Calculated properties

Ba5SnGe2 (space group I4/mcm) by r²SCAN → Fermi-level DOS projected onto Ba 5d orbitals (per eV per Ba atom) 0.21, Fermi-level DOS projected onto Sn 5s orbitals (per eV per Sn atom) 0.004, Fermi-level DOS projected onto Sn 5p orbitals (per eV per Sn atom) 0.070, Fermi-level DOS projected onto Ge 4s orbitals (per eV per Ge atom) 0.016, Fermi-level DOS projected onto Ge 4p orbitals (per eV per Ge atom) 0.18
Hf2Zr3Cu3 (space group Immm) by r²SCAN → Fermi-level DOS projected onto Hf 5d orbitals (per eV per Hf atom) 0.79, Fermi-level DOS projected onto Zr 4d orbitals (per eV per Zr atom) 1.02, Fermi-level DOS projected onto Cu 3d orbitals (per eV per Cu atom) 0.15
Ca₂CeN₂ (space group R3̄m) by r2SCAN+rVV10 → Fermi-level DOS projected onto Ca 3d orbitals (per eV per Ca atom) 0.31, Fermi-level DOS projected onto Ce 5d orbitals (per eV per Ce atom) 0.26, Fermi-level DOS projected onto Ce 4f orbitals (per eV per Ce atom) 1.63, Fermi-level DOS projected onto N 2p orbitals (per eV per N atom) 0.033
ScCoPdGa (space group F4̄3m) by r²SCAN → Fermi-level DOS projected onto Sc 3d orbitals (per eV per Sc atom) 0.43, Fermi-level DOS projected onto Co 3d orbitals (per eV per Co atom) 0.24, Fermi-level DOS projected onto Pd 4d orbitals (per eV per Pd atom) 0.13, Fermi-level DOS projected onto Ga 4s orbitals (per eV per Ga atom) 0.025, Fermi-level DOS projected onto Ga 4p orbitals (per eV per Ga atom) 0.26
Ca₆MgIn₅ (space group Cmmm) by r²SCAN → Fermi-level DOS projected onto Ca 3d orbitals (per eV per Ca atom) 0.35, Fermi-level DOS projected onto In 5s orbitals (per eV per In atom) 0.042, Fermi-level DOS projected onto In 5p orbitals (per eV per In atom) 0.55
Zr₃Fe₈In (space group R3m) by r²SCAN → Fermi-level DOS projected onto Zr 4d orbitals (per eV per Zr atom) 0.57, Fermi-level DOS projected onto Fe 3d orbitals (per eV per Fe atom) 0.54, Fermi-level DOS projected onto In 5s orbitals (per eV per In atom) 0.038, Fermi-level DOS projected onto In 5p orbitals (per eV per In atom) 0.43
MoCrP (space group Pnma) by r²SCAN → Fermi-level DOS projected onto Mo 4d orbitals (per eV per Mo atom) 0.99, Fermi-level DOS projected onto Cr 3d orbitals (per eV per Cr atom) 0.84, Fermi-level DOS projected onto P 3p orbitals (per eV per P atom) 0.10
Mo₂Ir₃Zn (space group P4/mmm) by r²SCAN → Fermi-level DOS projected onto Mo 4d orbitals (per eV per Mo atom) 0.62, Fermi-level DOS projected onto Ir 5d orbitals (per eV per Ir atom) 0.45, Fermi-level DOS projected onto Zn 3d orbitals (per eV per Zn atom) 0.016
Cu5ZnGa2 (space group I4/mmm) by r²SCAN → Fermi-level DOS projected onto Cu 3d orbitals (per eV per Cu atom) 0.091, Fermi-level DOS projected onto Zn 3d orbitals (per eV per Zn atom) 0.010, Fermi-level DOS projected onto Ga 4s orbitals (per eV per Ga atom) 0.089, Fermi-level DOS projected onto Ga 4p orbitals (per eV per Ga atom) 0.42
La₃Mg₂Ag (space group Cmmm) by r²SCAN → Fermi-level DOS projected onto La 5d orbitals (per eV per La atom) 1.21, Fermi-level DOS projected onto La 4f orbitals (per eV per La atom) 0.089, Fermi-level DOS projected onto Ag 4d orbitals (per eV per Ag atom) 0.096
SrMg₇Al₅ (space group Imm2) by r²SCAN → Fermi-level DOS projected onto Sr 4d orbitals (per eV per Sr atom) 0.50, Fermi-level DOS projected onto Al 3p orbitals (per eV per Al atom) 0.37
ScPtP (space group P-6m2) by r²SCAN → Fermi-level DOS projected onto Sc 3d orbitals (per eV per Sc atom) 0.59, Fermi-level DOS projected onto Pt 5d orbitals (per eV per Pt atom) 0.17, Fermi-level DOS projected onto P 3p orbitals (per eV per P atom) 0.19